Calculations on AlKTe2 (space group I4/mcm) with hybrid DFT (HSE06) yield a calculated smallest direct gap of 2.563 eV.
Calculations on Ba2SeH2 (space group I4/mmm) (+1% biaxial strain in the (100) plane) with hybrid DFT (HSE06) yield a calculated smallest direct gap of 2.888 eV, an energy relative to the unstrained cell of 1.287 meV/atom and a mean in-plane stress, positive in tension of 0.832 GPa.
With SG4, we obtain for K3H2F (space group Immm) a calculated smallest direct gap of 3.952 eV.
Calculations on Na2Te5 (space group C2/m) with hybrid DFT (HSE06) yield a calculated smallest direct gap of 0.662 eV.
Calculations on IrPbLiH6 (space group F-43m) with DFT (r2SCAN) yield a calculated smallest direct gap of 2.189 eV.
With r²SCANh, we obtain for ordered BaSrTiTe3.5Se0.5 (space group P1) (at 4 GPa) a calculated smallest direct gap of 1.398 eV.
Calculations on ordered In0.25Al0.75P0.75Sb0.25 (space group Pmm2) (+1.5% biaxial strain in the (001) plane) with DD-PBE0 yield a calculated smallest direct gap of 1.592 eV.
Calculations on HfSr2S4 (space group I4/mmm) (on the lattice of Ba2HfS4) with DFT-PBEsol yield a calculated smallest direct gap of 0.903 eV.
With DFT (r2SCAN), we obtain for InCuGeS4 (space group I-4) a calculated smallest direct gap of 1.564 eV.
With hybrid DFT (HSE06), we obtain for ordered GaP0.6Sb0.4 (space group R3m) (+1% biaxial strain in the (11-20) plane) a calculated smallest direct gap of 0.166 eV, an energy relative to the unstrained cell of 2.424 meV/atom and a mean in-plane stress, positive in tension of 1.611 GPa.
With DFT (LDA), we obtain for ReAlGe (space group P4/nmm) (on the lattice of ReAlSi) (remark: doubtful: the gap is so narrow that the bands may be crossed or inverted) a calculated smallest direct gap of 0.895 eV.
Calculations on Bi2MgO6 (space group P4_2/mnm) with CAM-B3LYP yield a calculated smallest direct gap of 4.007 eV. In the lab, Bi2MgO6 (P42/mnm) shows a band gap of 1.61 eV (trirutile).
Calculations on Pb2MgI6 (space group C2/m) (+3% uniaxial strain along [010], other dimensions held) with r²SCAN+D3(BJ) yield a calculated smallest direct gap of 3.080 eV.
Calculations on ordered BaS0.25Se0.75 (space group P4/mmm) with hybrid DFT (HSE06) yield a calculated smallest direct gap of 2.863 eV.
Calculations on MgPbSSe (space group P-4m2) with MGGAC yield a calculated smallest direct gap of 1.293 eV.
Calculations on ordered Li3As0.5P0.5 (space group P-6m2) with TASK yield a calculated smallest direct gap of 3.175 eV.